DFT results

* bixbyite In2O3 [Ia-3], Zn on In's site next to Zn on In's site, charge -1, spin 1/2, on the In site with 6 O at a mean 2.18 Å and the In site with 6 O at a mean 2.19 Å, about C1 symmetry, nucleus: In with 6 O at 2.15 to 2.26 Å, 4.06 Å from the atom with the most spin: PBEsol on HSE06 geometries (remark: this charge is never the stable one) NQCC of ¹¹⁵In -113 MHz, local spin population from Voronoi analysis -0.001 electrons